DFT results

At the r2SCAN+rVV10 level, AgHg₂AlTe₄ in I4̄2m, tetragonal shows a number of 4d electrons per silver atom in filled states of 9.9, a centroid of the occupied Ag 4d PDOS (E_VBM = 0) of -3.70 eV, a number of 5d electrons per mercury atom in filled states of 10, a centroid of the occupied Hg 5d PDOS (E_VBM = 0) of -6.94 eV, a number of 3p electrons per aluminum atom in filled states of 1.8 and a number of 5s electrons per tellurium atom in filled states of 1.8.

At the r2SCAN+U level, CaPuGe2O7 in C2 shows a number of 6d electrons per plutonium atom in filled states of 1.4, a centroid of the occupied Pu 6d PDOS (E_VBM = 0) of -3.44 eV, a number of 5f electrons per plutonium atom in filled states of 4.7, a centroid of the occupied Pu 5f PDOS (E_VBM = 0) of -1.30 eV, a number of 4s electrons per germanium atom in filled states of 0.5 and a centroid of the occupied Ge 4s PDOS (E_VBM = 0) of -7.49 eV.

According to r2SCAN, La₂ScPt₃Si₄ in P4̄m2, tetragonal has a number of 5d electrons per platinum atom in filled states of 8.9, a mean energy of the filled platinum 5d states measured from the Fermi level of -4.11 eV, a number of 3p electrons per silicon atom in filled states of 2.9 and a mean energy of the filled silicon 3p states measured from the Fermi level of -3.28 eV.

According to r2SCAN, Hf3TiN in Pm-3m has a number of 5d electrons per hafnium atom in filled states of 2.9, a mean energy of the filled hafnium 5d states measured from the Fermi level of -1.84 eV, a number of 3d electrons per titanium atom in filled states of 2.7, a mean energy of the filled titanium 3d states measured from the Fermi level of -0.89 eV, a number of 2p electrons per nitrogen atom in filled states of 4.1 and a mean energy of the filled nitrogen 2p states measured from the Fermi level of -5.06 eV.

According to r2SCAN, HfPd6In5 in Cmmm has a number of 5p electrons per indium atom in filled states of 2.2 and a mean energy of the filled indium 5p states measured from the Fermi level of -3.74 eV.

According to r2SCAN, HfNi₂ZnSb₂ in I4̄2d, tetragonal has a number of 5s electrons per antimony atom in filled states of 1.6, a mean energy of the filled antimony 5s states measured from the Fermi level of -10.58 eV, a number of 5p electrons per antimony atom in filled states of 3.9 and a mean energy of the filled antimony 5p states measured from the Fermi level of -4.14 eV.

At the r2SCAN+rVV10 level, BaCuTe2Se4 in I-42m shows a number of 5p electrons per barium atom in filled states of 6.0, a mean energy of the filled barium 5p states measured from the Fermi level of -13.16 eV, a number of 3d electrons per copper atom in filled states of 9.7, a mean energy of the filled copper 3d states measured from the Fermi level of -2.09 eV, a number of 5s electrons per tellurium atom in filled states of 1.9 and a mean energy of the filled tellurium 5s states measured from the Fermi level of -11.32 eV.

According to r2SCAN+rVV10, Cm₂SiAt₂ in P3̄m1, trigonal has a number of 6p electrons per astatine atom in filled states of 5.1 and a mean energy of the filled astatine 6p states measured from the Fermi level of -3.08 eV.